Simulation summary

DFT (r2SCAN) gives an O atom (bonded to 1 Ga and 2 Zn; 2.86 Å from the defect) at an O vacancy holding one H (charge +1; as H on metal; the missing O was bonded to 2 Ga and 1 Zn; nearest metals Ga at 1.8 Å, Zn at 2.1 Å, Ga at 2.8 Å, Zn at 2.9 Å and Ga at 3.2 Å) in amorphous ternary oxide containing gallium and zinc in a mole ratio of 1 to 1 (remark: not checked against measurements; a learned potential made the glass; without the cell's charged background, about 0.2 eV higher per unit of positive charge; with the core hole its sign may differ) an initial-state contribution to the O 1s binding energy shift from the average over O atoms in the defect-free film of -0.48 eV and a change in the atom's initial-state O 1s binding energy on introducing the defect of 0.01 eV.

DFT (r2SCAN) gives an O atom (bonded to 3 In; 3.86 Å from the defect) at an O vacancy with one H 4.1 Å away (charge -1; as H on metal; the missing O was bonded to 1 In and 2 Ga; the metals nearest to the vacant site are In at 1.6 Å, In at 1.6 Å, In at 2.9 Å, In at 3.2 Å and Ga at 3.5 Å) in amorphous ternary oxide containing indium and gallium in a mole ratio of 2 to 1 (remark: not checked against measurements; a learned potential made the glass; metals trap two of the electrons, and in HSE06 such forms are almost never as stable as charge +1; without the cell's charged background, about 0.2 eV higher per unit of positive charge; with the core hole its sign may differ) an initial-state contribution to the O 1s binding energy shift from the average over O atoms in the defect-free film of -0.46 eV and a change in the atom's initial-state O 1s binding energy on introducing the defect of -0.16 eV.

DFT (r2SCAN) predicts that an O atom (of a hydroxyl; neighbours Zn at 2.12 Å (which has 4 O), In at 2.24 Å (6 O), In at 2.26 Å (5 O); H at 1.006 Å; 1.01 Å from the defect) at interstitial H (charge -1; as a hydroxyl; nearest metals Zn at 2.6 Å, Zn at 2.6 Å, In at 2.6 Å, In at 2.8 Å and In at 2.8 Å) in In-Ga-Zn oxide (amorphous, 2:1:3 metal atomic ratio) (remark: not checked against measurements; a learned potential made the glass; it may ionize in a larger cell; metals trap two of the electrons, and in HSE06 such forms are almost never as stable as charge +1; includes a lasting rearrangement of the glass; without the cell's charged background, about 0.2 eV higher per unit of positive charge; with the core hole its sign may differ) has an initial-state contribution to the O 1s binding energy shift from the average over O atoms in the defect-free film of 0.40 eV and a change in the atom's initial-state O 1s binding energy on introducing the defect of 0.20 eV.

DFT (r2SCAN) gives an O atom (bonded to 2 In and 2 Zn; 3.62 Å from the defect) at an O vacancy holding one H (charge -1; as H on metal; the missing O was bonded to 3 In and 2 Zn; nearest metals In at 1.8 Å, Zn at 2.1 Å, In at 2.3 Å, In at 2.8 Å and Zn at 2.9 Å) in amorphous ternary oxide containing indium and zinc in a mole ratio of 1 to 2 (remark: not checked against measurements; a learned potential made the glass; it may ionize in a larger cell; metals trap two of the electrons, and in HSE06 such forms are almost never as stable as charge +1; without the cell's charged background, about 0.2 eV higher per unit of positive charge; with the core hole its sign may differ) an initial-state contribution to the O 1s binding energy shift from the average over O atoms in the defect-free film of -0.32 eV and a change in the atom's initial-state O 1s binding energy on introducing the defect of -0.35 eV.

DFT (r2SCAN) predicts that an O atom (bonded to 2 Ga and 1 Zn; 2.89 Å from the defect) at an O vacancy with one H 3.8 Å away (charge -1; as H on metal; the missing O was bonded to 3 Ga; the metals nearest to the vacant site are Ga at 1.4 Å, In at 2.1 Å, Zn at 2.4 Å, Ga at 3.3 Å and Ga at 3.4 Å) in amorphous In-Ga-Zn oxide (In:Ga:Zn = 1:3:2) (remark: not checked against measurements; a learned potential made the glass; metals trap two of the electrons, and in HSE06 such forms are almost never as stable as charge +1; without the cell's charged background, about 0.2 eV higher per unit of positive charge; with the core hole its sign may differ) has an initial-state contribution to the O 1s binding energy shift from the average over O atoms in the defect-free film of -0.07 eV and a change in the atom's initial-state O 1s binding energy on introducing the defect of -0.27 eV.

DFT (r2SCAN) predicts that an O atom (bonded to 1 In and 2 Ga; 3.56 Å from the defect) at an O vacancy holding one H (charge +1; as H on metal; the missing O was bonded to 1 In and 2 Ga; nearest metals Ga at 1.8 Å, In at 2.2 Å, Ga at 2.5 Å, Ga at 3.4 Å and Ga at 3.8 Å) in In-Ga-Zn oxide (amorphous, 2:3:1 metal atomic ratio) (remark: not checked against measurements; a learned potential made the glass; without the cell's charged background, about 0.2 eV higher per unit of positive charge; with the core hole its sign may differ) has an initial-state contribution to the O 1s binding energy shift from the average over O atoms in the defect-free film of -0.39 eV and a change in the atom's initial-state O 1s binding energy on introducing the defect of -0.16 eV.

DFT (r2SCAN) gives an O atom (bonded to 1 In and 2 Zn; to 2 In and 2 Zn without the defect; 3.48 Å from the defect) at an O vacancy (charge 0; the missing O was bonded to 3 In and 1 Zn; nearest metals In at 1.6 Å, Zn at 1.8 Å, In at 2.0 Å, In at 2.9 Å and In at 3.7 Å) in amorphous ternary oxide containing indium and zinc in a mole ratio of 2 to 1 (remark: not checked against measurements; a learned potential made the glass; includes a lasting rearrangement of the glass; with the core hole its sign may differ) an initial-state contribution to the O 1s binding energy shift from the average over O atoms in the defect-free film of -0.55 eV and a change in the atom's initial-state O 1s binding energy on introducing the defect of -0.28 eV.

DFT (r2SCAN) predicts that an O atom (bonded to 1 In, 1 Ga and 2 Zn; 3.96 Å from the defect) at interstitial H (charge -1; as a hydroxyl; nearest metals Ga at 2.6 Å, Ga at 2.7 Å, In at 2.9 Å, Ga at 3.0 Å and Ga at 3.4 Å) in am-InGaZnO₄ (remark: not checked against measurements; a learned potential made the glass; metals trap two of the electrons, and in HSE06 such forms are almost never as stable as charge +1; includes a lasting rearrangement of the glass; without the cell's charged background, about 0.2 eV higher per unit of positive charge; with the core hole its sign may differ) has an initial-state contribution to the O 1s binding energy shift from the average over O atoms in the defect-free film of 0.00 eV and a change in the atom's initial-state O 1s binding energy on introducing the defect of 0.18 eV.

DFT (r2SCAN) predicts that an O atom (neighbours Zn at 1.89 Å (which has 4 O), Zn at 1.95 Å (4 O), Zn at 1.97 Å (4 O), Zn at 2.07 Å (4 O); 3.86 Å from the defect) at an O vacancy (charge 0; the missing O was bonded to 2 In and 2 Zn; nearest metals In at 1.5 Å, Zn at 2.0 Å, In at 2.5 Å, Zn at 2.5 Å and Zn at 3.3 Å) in amorphous In-Zn oxide (In:Zn = 1:5) (remark: not checked against measurements; a learned potential made the glass; includes a lasting rearrangement of the glass; with the core hole its sign may differ) has an initial-state contribution to the O 1s binding energy shift from the average over O atoms in the defect-free film of -0.15 eV and a change in the atom's initial-state O 1s binding energy on introducing the defect of 0.67 eV.

DFT (r2SCAN) gives an O atom (bonded to 4 In; 3.78 Å from the defect) at interstitial H (charge -1; as a hydroxyl; nearest metals Zn at 2.5 Å, In at 2.7 Å, In at 2.9 Å, In at 2.9 Å and In at 3.1 Å) in amorphous In-Zn oxide (In:Zn = 5:1) (remark: not checked against measurements; a learned potential made the glass; it may ionize in a larger cell; metals trap two of the electrons, and in HSE06 such forms are almost never as stable as charge +1; includes a lasting rearrangement of the glass; without the cell's charged background, about 0.2 eV higher per unit of positive charge; with the core hole its sign may differ) an initial-state contribution to the O 1s binding energy shift from the average over O atoms in the defect-free film of 0.07 eV and a change in the atom's initial-state O 1s binding energy on introducing the defect of -0.12 eV.

DFT (r2SCAN) gives an O atom (bonded to 1 In and 3 Ga; to 1 In and 2 Ga without the defect; 2.34 Å from the defect) at an O vacancy (charge +2; the missing O was bonded to 3 Ga; nearest metals Ga at 2.0 Å, Ga at 2.1 Å, Ga at 2.2 Å, In at 3.2 Å and Ga at 3.7 Å) in amorphous In-Ga oxide (In:Ga = 1:2) (remark: not checked against measurements; a learned potential made the glass; includes a lasting rearrangement of the glass; without the cell's charged background, about 0.2 eV higher per unit of positive charge; with the core hole its sign may differ) an initial-state contribution to the O 1s binding energy shift from the average over O atoms in the defect-free film of 0.75 eV and a change in the atom's initial-state O 1s binding energy on introducing the defect of 0.54 eV.

DFT (r2SCAN) predicts that an O atom (bonded to 3 Zn; 3.88 Å from the defect) at interstitial H (charge -1; as a hydroxyl; nearest metals Ga at 2.5 Å, Zn at 2.6 Å, Zn at 2.7 Å, Zn at 2.8 Å and Ga at 2.8 Å) in amorphous ternary oxide containing gallium and zinc in a mole ratio of 1 to 2 (remark: not checked against measurements; a learned potential made the glass; metals trap two of the electrons, and in HSE06 such forms are almost never as stable as charge +1; without the cell's charged background, about 0.2 eV higher per unit of positive charge; with the core hole its sign may differ) has an initial-state contribution to the O 1s binding energy shift from the average over O atoms in the defect-free film of -0.49 eV and a change in the atom's initial-state O 1s binding energy on introducing the defect of 0.24 eV.

DFT (r2SCAN) gives an O atom (neighbours Ga at 1.86 Å (which has 4 O), Ga at 1.91 Å (4 O), Ga at 1.94 Å (4 O); 2.72 Å from the defect) at an O vacancy with one H 3.0 Å away (charge -1; as H on metal; the missing O was bonded to 3 Ga; the metals nearest to the vacant site are Ga at 1.4 Å, Ga at 1.7 Å, Ga at 2.2 Å, Ga at 3.5 Å and Ga at 3.5 Å) in amorphous ternary oxide containing indium and gallium in a mole ratio of 1 to 5 (remark: not checked against measurements; a learned potential made the glass; metals trap two of the electrons, and in HSE06 such forms are almost never as stable as charge +1; includes a lasting rearrangement of the glass; without the cell's charged background, about 0.2 eV higher per unit of positive charge; with the core hole its sign may differ) an initial-state contribution to the O 1s binding energy shift from the average over O atoms in the defect-free film of 1.01 eV and a change in the atom's initial-state O 1s binding energy on introducing the defect of 1.04 eV.

DFT (r2SCAN) predicts that an O atom (bonded to 3 In; 3.62 Å from the defect) at interstitial H (charge +1; as a hydroxyl; nearest metals In at 2.5 Å, In at 2.6 Å, In at 2.6 Å, In at 3.0 Å and In at 3.4 Å) in amorphous In2O3 (remark: not checked against measurements; a learned potential made the glass; without the cell's charged background, about 0.2 eV higher per unit of positive charge; with the core hole its sign may differ) has an initial-state contribution to the O 1s binding energy shift from the average over O atoms in the defect-free film of -0.53 eV and a change in the atom's initial-state O 1s binding energy on introducing the defect of 0.19 eV.

DFT (r2SCAN) gives an O atom (bonded to 1 In and 2 Ga; 3.16 Å from the defect) at interstitial H (charge +1; as a hydroxyl; nearest metals Ga at 2.4 Å, Ga at 2.8 Å, Ga at 2.8 Å, Zn at 2.8 Å and Ga at 2.9 Å) in In-Ga-Zn oxide (amorphous, 1:2:1 metal atomic ratio) (remark: not checked against measurements; a learned potential made the glass; includes a lasting rearrangement of the glass; without the cell's charged background, about 0.2 eV higher per unit of positive charge; with the core hole its sign may differ) an initial-state contribution to the O 1s binding energy shift from the average over O atoms in the defect-free film of 0.49 eV and a change in the atom's initial-state O 1s binding energy on introducing the defect of 0.33 eV.

DFT (r2SCAN) gives an O atom (bonded to 2 In and 2 Zn; 3.34 Å from the defect) at interstitial H (charge -1; as H on metal; nearest metals In at 1.8 Å, In at 1.9 Å, Zn at 2.9 Å, Zn at 3.0 Å and Zn at 3.2 Å) in amorphous ternary oxide containing indium and zinc in a mole ratio of 1 to 1 (remark: not checked against measurements; a learned potential made the glass; usually not the lowest form at this charge; without the cell's charged background, about 0.2 eV higher per unit of positive charge; with the core hole its sign may differ) an initial-state contribution to the O 1s binding energy shift from the average over O atoms in the defect-free film of -0.46 eV and a change in the atom's initial-state O 1s binding energy on introducing the defect of -0.09 eV.